First-principles data

Q: What does scalar-relativistic PBE0 give for an isolated pair of neutral Fe and Tc atoms (lowest electronic state found, classical scattering by the repulsive part of the potential, by centre-of-mass energy) (remark: not checked against measurements)?
A: The momentum-transfer cross section (at 100 eV) is 3.55 Å², the momentum-transfer cross section (at 300 eV) is 2.33 Å², the momentum-transfer cross section (at 1000 eV) is 1.35 Å² and the momentum-transfer cross section (at 3000 eV) is 0.722 Å².

Task: estimate the scalar-relativistic PBE0 result for a neutral Ne atom interacting with a neutral Ga atom in vacuum (lowest-energy electronic solution found, classical scattering integral over the repulsive part of the pair potential, energy as ECM) (remark: not checked against measurements).
Answer: momentum-transfer cross section (at 100 eV) 2.69 Å², momentum-transfer cross section (at 300 eV) 1.59 Å², momentum-transfer cross section (at 1000 eV) 0.744 Å² and momentum-transfer cross section (at 3000 eV) 0.339 Å²

Q: What does scalar-relativistic PBE0 give for a neutral Mg atom interacting with a neutral Cu atom in vacuum (lowest-energy electronic solution found, classical scattering integral over the repulsive part of the pair potential, energy as ECM) (remark: not checked against measurements)?
A: The momentum-transfer cross section (at 100 eV) is 2.81 Å², the momentum-transfer cross section (at 300 eV) is 1.67 Å², the momentum-transfer cross section (at 1000 eV) is 0.799 Å² and the momentum-transfer cross section (at 3000 eV) is 0.367 Å².

Task: estimate the scalar-relativistic r²SCAN result for a neutral Cl atom interacting with a neutral Nb atom in vacuum (lowest-energy electronic solution found, classical scattering integral over the repulsive part of the pair potential, energy as ECM) (remark: not checked against measurements).
Answer: momentum-transfer cross section (at 100 eV) 3.99 Å², momentum-transfer cross section (at 300 eV) 2.42 Å², momentum-transfer cross section (at 1000 eV) 1.21 Å² and momentum-transfer cross section (at 3000 eV) 0.580 Å²

Q: What does scalar-relativistic r²SCAN give for an isolated pair of neutral Co and Y atoms (lowest electronic state found, classical scattering by the repulsive part of the potential, by centre-of-mass energy) (remark: not checked against measurements)?
A: The momentum-transfer cross section (at 100 eV) is 3.56 Å², the momentum-transfer cross section (at 300 eV) is 2.33 Å², the momentum-transfer cross section (at 1000 eV) is 1.35 Å² and the momentum-transfer cross section (at 3000 eV) is 0.700 Å².

Task: estimate the scalar-relativistic ωB97M-V result for an isolated neutral Nb–Nb atom pair (lowest-energy electronic solution found, classical scattering integral over the repulsive part of the pair potential, energy as ECM) (remark: not checked against measurements).
Answer: momentum-transfer cross section (at 100 eV) 4.42 Å², momentum-transfer cross section (at 300 eV) 2.98 Å², momentum-transfer cross section (at 1000 eV) 1.71 Å² and momentum-transfer cross section (at 3000 eV) 0.891 Å²

Task: estimate the scalar-relativistic MP2 result for a neutral In atom interacting with a neutral Xe atom in vacuum (lowest-energy electronic solution found, classical scattering integral over the repulsive part of the pair potential, energy as ECM) (remark: not checked against measurements; less sure, as one determinant describes the pair poorly).
Answer: momentum-transfer cross section (at 1000 eV) 2.12 Å² and momentum-transfer cross section (at 3000 eV) 1.13 Å²

Task: estimate the scalar-relativistic r²SCAN result for an isolated neutral Mo–Mo atom pair (lowest-energy electronic solution found, classical scattering integral over the repulsive part of the pair potential, energy as ECM) (remark: not checked against measurements).
Answer: momentum-transfer cross section (at 100 eV) 4.35 Å², momentum-transfer cross section (at 300 eV) 2.96 Å², momentum-transfer cross section (at 1000 eV) 1.74 Å² and momentum-transfer cross section (at 3000 eV) 0.917 Å²

Q: What does scalar-relativistic ωB97M-V give for a neutral Kr atom interacting with a neutral La atom in vacuum (lowest-energy electronic solution found, classical scattering integral over the repulsive part of the pair potential, energy as ECM) (remark: not checked against measurements)?
A: The momentum-transfer cross section (at 100 eV) is 5.86 Å², the momentum-transfer cross section (at 300 eV) is 3.52 Å², the momentum-transfer cross section (at 1000 eV) is 1.86 Å² and the momentum-transfer cross section (at 3000 eV) is 0.981 Å².

Task: estimate the scalar-relativistic PBE0 result for an isolated pair of neutral Cu and Ge atoms (lowest electronic state found, classical scattering by the repulsive part of the potential, by centre-of-mass energy) (remark: not checked against measurements).
Answer: momentum-transfer cross section (at 100 eV) 3.57 Å², momentum-transfer cross section (at 300 eV) 2.30 Å², momentum-transfer cross section (at 1000 eV) 1.25 Å² and momentum-transfer cross section (at 3000 eV) 0.630 Å²

Task: estimate the scalar-relativistic ωB97M-V result for a neutral V atom interacting with a neutral Zr atom in vacuum (lowest-energy electronic solution found, classical scattering integral over the repulsive part of the pair potential, energy as ECM) (remark: not checked against measurements).
Answer: momentum-transfer cross section (at 100 eV) 3.72 Å², momentum-transfer cross section (at 300 eV) 2.39 Å², momentum-transfer cross section (at 1000 eV) 1.32 Å² and momentum-transfer cross section (at 3000 eV) 0.660 Å²

Task: estimate the scalar-relativistic Hartree-Fock result for a neutral Ag atom interacting with a neutral Hg atom in vacuum (lowest-energy electronic solution found, classical scattering integral over the repulsive part of the pair potential, energy as ECM) (remark: not checked against measurements).
Answer: momentum-transfer cross section (at 100 eV) 5.85 Å², momentum-transfer cross section (at 300 eV) 3.77 Å², momentum-transfer cross section (at 1000 eV) 2.15 Å² and momentum-transfer cross section (at 3000 eV) 1.21 Å²